LDA predicts that Ga16As11SeSb4 (P1) has a calculated energy separation between the highest filled and lowest empty states of 0.000 eV.
PBEsol+D3(BJ) predicts that In(i) (q = 0) in In6GaN7 (Imm2) (periodic cell with 28 atoms) has a calculated energy separation between the highest filled and lowest empty states of 0.000 eV.